First-principles data

Q: What does r2SCANh give for monoclinic Sr11Sb4Te5 in Cc?
A: The calculated minimum direct band gap is 2.32 eV, the calculated energy gap including spin-orbit interaction is 2.12 eV, the density ρ is 4.69 g/cm³ and the energy relative to competing phases is 44 meV/atom.